Within r²SCAN+rVV10, the etch step (*O)2SiF2 + HF(g) + H2O(g) → (*O)SiF3 + *OH + H2O(g) (HF breaking the Si-O back bond, with H2O as the proton's relay; once the site has reacted with 1 HF) on α-cristobalite SiO2(101) with 4.9 NH2 per 100 Å² (1.63 nm² surface cell) (remark: this method missed its lab check on barriers; the surface is metastable, as it has a lower form) is found to have an activation energy E_a with respect to the adsorbed reactant state of 1.14 eV, a transition-state energy relative to the separated reactants of -0.19 eV and an E_a,rev (from adsorbed products) of 0.81 eV.